Calculated properties

r²SCAN run on VTiLa2O6 (P21/c), (21-1) face finished: surface energy = 1.3 J/m²
r²SCAN run on GaBe2CuTe4 (I-4), (102) face finished: surface energy = 0.4 J/m²